HSE06 hybrid DFT predicts that Mo2WO8 (P-3m1, trigonal) (biaxially strained by +2% in the (001) plane) has a N(E) within ~0.4 eV of EF of 0.212 states/eV per atom. r2SCAN meta-GGA gives RhAgGeS4 (Imma, orthorhombic) an enthalpy of formation of -0.5 eV per atom. rigid-ion Morse (force field) predicts that benitoite-type BaSi4O9 has a C44 of 30.09 GPa, a Poisson's ratio νH in the Hill approximation of 0.319, a speed of sound (longitudinal, polycrystalline) of 7.349 km/s, a vt (polycrystal) of 3.790 km/s and an elastic Debye temperature θD of 538.3 K. HSE06 hybrid DFT predicts that GaY2ScN4 (Cmmm, orthorhombic) (at the lattice parameters of ScIn2GaN4) has a computed band gap Eg of 1.4 eV.